{"compound": "amorphous Si2N2O surface bearing 1.7 NH2, 3.4 OH and 3.4 NH nm⁻²", "system": "Br atom (no bond to the surface; accepting 3 H bonds from N, accepting an H bond from O) of reacted HBr (split into Br (with no bond to the surface) and H (on N)), surface coverage 0.85 nm⁻²", "method": "HSE06 ΔSCF on r2SCAN+rVV10 geometries", "remark": "its lab check passed, but had no case like this; one small patch, and a learned potential made the glass; the surface is metastable, as it has a lower form; other products may be lower", "Br 3d5/2 binding energy (referenced to the vacuum level of the adsorbate-free surface, calibrated to one measured line) [eV]": 72.34}